low-density non-crystalline InGaZnO4 (mass density 4.75 g/cm³), O atom (bonded to 2 In and 1 Ga; 3.41 Å from the defect) at interstitial H (charge -1; as a hydroxyl; nearest metals In at 2.7 Å, In at 2.8 Å, In at 2.8 Å, Ga at 2.8 Å and Ga at 2.9 Å)
functional: LAK on r2SCAN geometries
remark: such values missed their lab check; a learned potential made the glass; it may ionize in a larger cell; metals trap two of the electrons, and in HSE06 such forms are almost never as stable as charge +1; includes a lasting rearrangement of the glass; the sign means little, as η is near 1
¹⁷O quadrupolar coupling constant C_Q: 3.86 MHz